{"formula": "MnLiCs2H6", "sg": "P-3m1", "case": "O_H, 16.7% O", "xc": "GGA-PBEsol", "total spin magnetic moment of the cell [Bohr magnetons]": 3, "maximum atom-resolved spin moment [Bohr magnetons]": 2.636}
{"formula": "SrCaGa4O8", "sg": "Imm2", "case": "neutral Sr-on-Ga antisite, 28-atom cell", "xc": "GGA-PBEsol", "total spin magnetic moment of the cell [Bohr magnetons]": 1, "maximum atom-resolved spin moment [Bohr magnetons]": 0.220}
{"formula": "Ir5Ru9", "sg": "P3m1", "case": "Co_Ru (site 4 of 9), 11.1% Co", "xc": "r2SCAN meta-GGA", "remark": "doubtful", "total spin magnetic moment of the cell [Bohr magnetons]": 1.971}
{"formula": "ordered Si0.5Ge0.5", "sg": "P-6m2", "case": "V_Ge⁰ (site 1 of 3), 36-atom cell", "xc": "r2SCAN meta-GGA", "remark": "doubtful: the moment doesn't fit the electron count, so bands are partly filled on this k-mesh", "total spin magnetic moment of the cell [Bohr magnetons]": 1.372, "maximum atom-resolved spin moment [Bohr magnetons]": 0.123}
{"formula": "Zn4Mg2S5Se", "sg": "Cm", "case": "In_Zn (site 2 of 4), 1 in 12", "xc": "DFT-LDA", "remark": "doubtful", "total spin magnetic moment of the cell [Bohr magnetons]": 0.000, "maximum atom-resolved spin moment [Bohr magnetons]": 0.000}
{"formula": "Ga2Te2BrI", "sg": "Cm", "case": "V_Br⁰, 36-atom cell", "xc": "Hartree-Fock", "total spin magnetic moment of the cell [Bohr magnetons]": 1, "maximum atom-resolved spin moment [Bohr magnetons]": 0.321}
{"formula": "Pd2P2O7 (palladium pyrophosphate)", "sg": "C2/c", "case": "Au_Pd (site 2 of 2), 1 in 8", "xc": "vdW-DF-cx", "total spin magnetic moment of the cell [Bohr magnetons]": 1, "maximum atom-resolved spin moment [Bohr magnetons]": 0.477}
{"formula": "α-PbO2-type GeO2", "sg": "Pbcn", "case": "V substituting for Ge, 1 in 8", "xc": "WC", "total spin magnetic moment of the cell [Bohr magnetons]": 1, "maximum atom-resolved spin moment [Bohr magnetons]": 0.915}
{"formula": "Eu2SiS4 (europium thiosilicate)", "sg": "P2_1/m", "case": "Lu_Eu (site 2 of 2), 12.5% Lu", "xc": "SOGGA", "remark": "doubtful", "total spin magnetic moment of the cell [Bohr magnetons]": 48.96, "maximum atom-resolved spin moment [Bohr magnetons]": 6.623}
{"formula": "monoclinic WO3", "sg": "P21/c", "case": "Sn substituting for W (site 1 of 2), 1 in 8", "xc": "TASK", "remark": "doubtful: the k-mesh, or the interpolation on it, may be too coarse", "total spin magnetic moment of the cell [Bohr magnetons]": 2, "maximum atom-resolved spin moment [Bohr magnetons]": 0.212}
{"formula": "Mn2Sr2BaSi4O14", "sg": "C2", "case": "V_Si⁰ (site 1 of 2), 46-atom cell", "xc": "r2SCAN meta-GGA", "total spin magnetic moment of the cell [Bohr magnetons]": 12, "maximum atom-resolved spin moment [Bohr magnetons]": 2.721}
{"formula": "AcKSeTe", "sg": "R3m", "case": "Ac_K⁰, 28-atom cell", "xc": "r2SCAN meta-GGA", "remark": "doubtful", "total spin magnetic moment of the cell [Bohr magnetons]": 0.252, "maximum atom-resolved spin moment [Bohr magnetons]": 0.026}
{"formula": "Mn2MgP2O8F2", "sg": "P-1", "case": "V_O⁰ (site 4 of 4), 30-atom cell", "xc": "GGA-PBEsol", "total spin magnetic moment of the cell [Bohr magnetons]": 0.000, "maximum atom-resolved spin moment [Bohr magnetons]": 3.399}
{"formula": "Mn2CoAl", "sg": "F-43m", "case": "Cu substituting for Co, 25% Cu", "xc": "GGA-PBEsol", "remark": "doubtful: the moment doesn't fit the electron count, so bands are partly filled on this k-mesh", "total spin magnetic moment of the cell [Bohr magnetons]": 7.6, "maximum atom-resolved spin moment [Bohr magnetons]": 2.474}
{"formula": "LiLa2FeO6", "sg": "R-3", "case": "Ru substituting for Li, 1 in 4", "xc": "TASK", "remark": "not the ground state; doubtful", "total spin magnetic moment of the cell [Bohr magnetons]": 13, "maximum atom-resolved spin moment [Bohr magnetons]": 3.534}
{"formula": "Al6Ga10PSe13S2", "sg": "P3m1", "case": "far pair", "xc": "rVV10", "remark": "doubtful", "total spin magnetic moment of the cell [Bohr magnetons]": 0.444, "maximum atom-resolved spin moment [Bohr magnetons]": 0.075}
{"formula": "MnFrSb", "sg": "P4/nmm", "case": "V_Sb⁰, 24-atom cell", "xc": "GGA-PBEsol", "remark": "doubtful", "total spin magnetic moment of the cell [Bohr magnetons]": 0.009, "maximum atom-resolved spin moment [Bohr magnetons]": 4.000}
{"formula": "delafossite CuScO2", "sg": "R-3m", "case": "Se_Cu, 1 in 7", "xc": "GGA-PBEsol", "total spin magnetic moment of the cell [Bohr magnetons]": 1, "maximum atom-resolved spin moment [Bohr magnetons]": 0.173}
{"formula": "ordered InAs0.375Sb0.625", "sg": "R3m", "case": "V_In⁰ (site 6 of 8), 48-atom cell", "xc": "GGA-PBEsol", "remark": "doubtful", "total spin magnetic moment of the cell [Bohr magnetons]": 0.399, "maximum atom-resolved spin moment [Bohr magnetons]": 0.037}
{"formula": "LiSb3O8", "sg": "P2_1/c", "case": "Pd_Li, 1 in 4", "xc": "AM05", "remark": "doubtful: the moment doesn't fit the electron count, so bands are partly filled on this k-mesh", "total spin magnetic moment of the cell [Bohr magnetons]": 1.778, "maximum atom-resolved spin moment [Bohr magnetons]": 1.182}
{"formula": "ZnMoO4 (zinc molybdate)", "sg": "P2_1/c", "case": "Nb_Mo, 1 in 4", "xc": "PBEsol+U", "total spin magnetic moment of the cell [Bohr magnetons]": 1, "maximum atom-resolved spin moment [Bohr magnetons]": 0.214}
{"formula": "In2Si2O7", "sg": "Fd-3m", "case": "Co substituting for Si, 1 in 8", "xc": "r2SCAN+rVV10", "total spin magnetic moment of the cell [Bohr magnetons]": 1, "maximum atom-resolved spin moment [Bohr magnetons]": 0.826}
{"formula": "Cr2SnTe4", "sg": "I4_1/amd", "case": "V_Sn⁰, 28-atom cell", "xc": "GGA-PBEsol", "remark": "doubtful: the moment doesn't fit the electron count, so bands are partly filled on this k-mesh", "total spin magnetic moment of the cell [Bohr magnetons]": 23.2, "maximum atom-resolved spin moment [Bohr magnetons]": 3.094}
{"formula": "BiSb3Se4Te2", "case": "Br_Te (next to 1 Bi and 5 Sb) in a sheet, 1 in 4", "xc": "PBEsol+D3(BJ)", "remark": "doubtful", "total spin magnetic moment of the cell [Bohr magnetons]": 0.306, "maximum atom-resolved spin moment [Bohr magnetons]": 0.018}